DFT results

Crystal, Symmetry, System, Theory, Remark, Result
one Bi atom on suspended single-layer 1H-WSe2 with a pair of neighbouring V_Se in the upper face, -, -, RPBE on r2SCAN+rVV10 geometries, the same calculation in r2SCAN+rVV10 missed its lab check, "binding strength at the deepest site, measured from the isolated atom (positive if bound) 2.03 eV; transition-state energy relative to the isolated atom, for passage through the sheet 4.30 eV; ΔE_min (ref. adatom on pristine sheet) -2.09 eV; transition-state energy of through-layer migration, adatom on the pristine layer as reference 4.24 eV"
one Hf atom on a free-standing octahedral (1T) SnS2 monolayer missing one S atom from its upper face, -, -, r2SCAN+rVV10, this method missed its lab check; a lower state that displaces an atom of the sheet isn't counted, "binding strength at the deepest site, measured from the isolated atom (positive if bound) 9.45 eV; adsorption energy at the most stable site relative to bulk Hf, negative if more stable than the bulk -2.76 eV; ΔE_min (ref. adatom on pristine sheet) -2.85 eV"
Al (aluminum), Fm-3m, "pair of substitutional copper (replacing aluminum) and interstitial nitrogen atoms, 108-site supercell, 2.00 Å apart, sharing no host neighbours, N beside 3 Al", PBEsol on rescaled r2SCAN geometries, "not checked against measurements; takes r2SCAN's k-mesh correction, which is too large for this functional", "E_bind (> 0 attractive, < 0 repulsive) -0.483 eV"
one Na atom on a free-standing octahedral (1T) TiS2 monolayer missing one S atom from its upper face, -, -, r2SCAN+rVV10, this method missed its lab check, "binding strength at the deepest site, measured from the isolated atom (positive if bound) 3.02 eV; transition-state energy relative to the isolated atom, for passage through the sheet 0.97 eV; adsorption energy at the most stable site relative to bulk Na, negative if more stable than the bulk -1.88 eV; ETS for penetration vs. bulk Na 2.10 eV; ΔE_min (ref. adatom on pristine sheet) 0.04 eV; transition-state energy of through-layer migration, adatom on the pristine layer as reference 4.03 eV"
one Ir atom on substrate-free monolayer 1H-WS2 with one vacant W site, -, -, r2SCAN+rVV10, this method missed its lab check, "binding strength at the deepest site, measured from the isolated atom (positive if bound) 10.20 eV; adsorption energy at the most stable site relative to bulk Ir, negative if more stable than the bulk -2.62 eV; ΔE_min (ref. adatom on pristine sheet) -7.40 eV"
lone iridium adatom on suspended monolayer 1H-MoTe2 with one oxygen dopant replacing an Te atom of the upper face, -, -, r2SCAN+rVV10, this method missed its lab check, "binding strength at the deepest site, measured from the isolated atom (positive if bound) 5.03 eV; adsorption energy at the most stable site relative to bulk Ir, negative if more stable than the bulk 2.55 eV; ΔE_min (ref. adatom on pristine sheet) -1.59 eV"
one Ti atom on suspended single-layer 1H-MoS2 with a pair of neighbouring V_S in the upper face, -, -, rev-vdW-DF2 on r2SCAN+rVV10 geometries, the same calculation in r2SCAN+rVV10 missed its lab check, "binding strength at the deepest site, measured from the isolated atom (positive if bound) 5.69 eV; transition-state energy relative to the isolated atom, for passage through the sheet -2.64 eV; ΔE_min (ref. adatom on pristine sheet) -2.97 eV; transition-state energy of through-layer migration, adatom on the pristine layer as reference 0.08 eV"
Cu (copper), Fm-3m, "pair of boron interstitials, 108-site supercell, 4.29 Å apart, sharing no host neighbours, each B beside 6 Cu", RPBE on rescaled r2SCAN geometries, "not checked against measurements; the lone B has another site of nearly the same energy; the interaction reaches far, so further shells and periodic images may matter; may not be converged with the k-mesh", "E_bind (> 0 attractive, < 0 repulsive) 0.083 eV"
one Au atom on free-standing graphene with a hexavacancy (one ring removed), -, -, RPBE on r2SCAN+rVV10 geometries, the same calculation in r2SCAN+rVV10 missed its lab check, "binding strength at the deepest site, measured from the isolated atom (positive if bound) 5.31 eV; ΔE_min (ref. adatom on pristine sheet) -5.52 eV"
one Al atom on free-standing monolayer GaSe with one Se vacancy in the upper face, -, -, rev-vdW-DF2 on r2SCAN+rVV10 geometries, the same calculation in r2SCAN+rVV10 missed its lab check; a lower state that displaces an atom of the sheet isn't counted, "binding strength at the deepest site, measured from the isolated atom (positive if bound) 2.32 eV; ΔE_min (ref. adatom on pristine sheet) -1.33 eV"
Al on free-standing 1L h-BN with a V_B whose 3 under-coordinated rim atoms are replaced by O, -, -, RPBE on r2SCAN+rVV10 geometries, the same calculation in r2SCAN+rVV10 missed its lab check, "binding strength at the deepest site, measured from the isolated atom (positive if bound) 0.00 eV; transition-state energy relative to the isolated atom, for passage through the sheet 1.34 eV; ΔE_min (ref. adatom on pristine sheet) -0.04 eV; transition-state energy of through-layer migration, adatom on the pristine layer as reference 1.30 eV"
Pt adatom on free-standing h-BN monolayer containing a four-atom nanopore (one N and its three nearest neighbours) with one H attached to each of its 6 rim atoms, -, -, r2SCAN+rVV10, this method missed its lab check, "binding strength at the deepest site, measured from the isolated atom (positive if bound) 1.92 eV; transition-state energy relative to the isolated atom, for passage through the sheet -0.82 eV; adsorption energy at the most stable site relative to bulk Pt, negative if more stable than the bulk 4.19 eV; ETS for penetration vs. bulk Pt 5.29 eV; ΔE_min (ref. adatom on pristine sheet) -0.22 eV; transition-state energy of through-layer migration, adatom on the pristine layer as reference 0.88 eV"
"isolated Pt atom on defective free-standing ML 1H-MoSe2 (one V_Se, upper Se sublayer)", -, -, rev-vdW-DF2 on r2SCAN+rVV10 geometries, the same calculation in r2SCAN+rVV10 missed its lab check, "binding strength at the deepest site, measured from the isolated atom (positive if bound) 5.84 eV; transition-state energy relative to the isolated atom, for passage through the sheet -1.51 eV; ΔE_min (ref. adatom on pristine sheet) -2.90 eV; transition-state energy of through-layer migration, adatom on the pristine layer as reference 1.44 eV"
one Sn atom on free-standing monolayer h-BN with a four-atom hole (one B and its three neighbours), -, -, RPBE on r2SCAN+rVV10 geometries, the same calculation in r2SCAN+rVV10 missed its lab check, "binding strength at the deepest site, measured from the isolated atom (positive if bound) 0.67 eV; transition-state energy relative to the isolated atom, for passage through the sheet 1.20 eV; ΔE_min (ref. adatom on pristine sheet) -0.63 eV; transition-state energy of through-layer migration, adatom on the pristine layer as reference 1.24 eV"
one Cr atom on free-standing pristine monolayer 1H-WS2, -, -, rev-vdW-DF2 on r2SCAN+rVV10 geometries, the same calculation in r2SCAN+rVV10 missed its lab check, "binding strength at the deepest site, measured from the isolated atom (positive if bound) 1.08 eV; transition-state energy relative to the isolated atom, for passage through the sheet 1.69 eV"
one W atom on free-standing monolayer 1H-WSe2 with two neighbouring Se vacancies in the upper face, -, -, r2SCAN+rVV10, this method missed its lab check, "binding strength at the deepest site, measured from the isolated atom (positive if bound) 5.68 eV; transition-state energy relative to the isolated atom, for passage through the sheet -3.99 eV; adsorption energy at the most stable site relative to bulk W, negative if more stable than the bulk 2.68 eV; ETS for penetration vs. bulk W 4.37 eV; ΔE_min (ref. adatom on pristine sheet) -4.50 eV; transition-state energy of through-layer migration, adatom on the pristine layer as reference -2.81 eV"
one Y atom on free-standing monolayer 1T-PtSe2 with one Pt vacancy, -, -, HSE06+rVV10 on r2SCAN+rVV10 geometries, the same calculation in r2SCAN+rVV10 missed its lab check; the atom pulls one of the sheet's from its place; a much deeper state that heals the lattice may be missing; a lower state that displaces an atom of the sheet isn't counted, "binding strength at the deepest site, measured from the isolated atom (positive if bound) 9.53 eV; ΔE_min (ref. adatom on pristine sheet) -4.77 eV"
"isolated Hf atom on defective free-standing ML 1H-WSe2 (one V_Se, upper Se sublayer)", -, -, RPBE on r2SCAN+rVV10 geometries, the same calculation in r2SCAN+rVV10 missed its lab check, "binding strength at the deepest site, measured from the isolated atom (positive if bound) 5.37 eV; transition-state energy relative to the isolated atom, for passage through the sheet -1.08 eV; ΔE_min (ref. adatom on pristine sheet) -4.39 eV; transition-state energy of through-layer migration, adatom on the pristine layer as reference -0.09 eV"
one K atom on substrate-free monolayer 1H-WSe2 with one vacant W site, -, -, HSE06+rVV10 on r2SCAN+rVV10 geometries, the same calculation in r2SCAN+rVV10 missed its lab check, "binding strength at the deepest site, measured from the isolated atom (positive if bound) 3.00 eV; transition-state energy relative to the isolated atom, for passage through the sheet -0.51 eV; ΔE_min (ref. adatom on pristine sheet) -1.85 eV; transition-state energy of through-layer migration, adatom on the pristine layer as reference 0.64 eV"
one Co atom on free-standing monolayer 1T-ZrS2 with one S vacancy in the upper face, -, -, HSE06+rVV10 on r2SCAN+rVV10 geometries, the same calculation in r2SCAN+rVV10 missed its lab check, "binding strength at the deepest site, measured from the isolated atom (positive if bound) 3.32 eV; transition-state energy relative to the isolated atom, for passage through the sheet -1.54 eV; ΔE_min (ref. adatom on pristine sheet) -0.29 eV; transition-state energy of through-layer migration, adatom on the pristine layer as reference 1.50 eV"
single Ag atom on free-standing pristine h-BN monolayer, -, -, rev-vdW-DF2 on r2SCAN+rVV10 geometries, the same calculation in r2SCAN+rVV10 missed its lab check, "binding strength at the deepest site, measured from the isolated atom (positive if bound) 0.18 eV; transition-state energy relative to the isolated atom, for passage through the sheet 8.38 eV"
lone Co atom on a substrate-free h-BN monolayer with a four-atom hole left by taking out one N and its three nearest neighbours, -, -, HSE06+rVV10 on r2SCAN+rVV10 geometries, the same calculation in r2SCAN+rVV10 missed its lab check, "binding strength at the deepest site, measured from the isolated atom (positive if bound) 6.82 eV; ΔE_min (ref. adatom on pristine sheet) -6.56 eV"
lone niobium adatom on suspended monolayer graphene with a subnanometre one-ring pore (six C atoms removed) whose 6 edge atoms are each capped by one fluorine atom, -, -, r2SCAN+rVV10, this method missed its lab check; a lower state that displaces an atom of the sheet isn't counted, "binding strength at the deepest site, measured from the isolated atom (positive if bound) 1.70 eV; adsorption energy at the most stable site relative to bulk Nb, negative if more stable than the bulk 5.06 eV; ΔE_min (ref. adatom on pristine sheet) -0.46 eV"
"Ti single atom + V_Se(top) + V_Se(bottom), same column, in free-standing 1H-WSe2 monolayer", -, -, rev-vdW-DF2 on r2SCAN+rVV10 geometries, the same calculation in r2SCAN+rVV10 missed its lab check, "binding strength at the deepest site, measured from the isolated atom (positive if bound) 4.75 eV; transition-state energy relative to the isolated atom, for passage through the sheet -2.38 eV; ΔE_min (ref. adatom on pristine sheet) -3.00 eV; transition-state energy of through-layer migration, adatom on the pristine layer as reference -0.63 eV"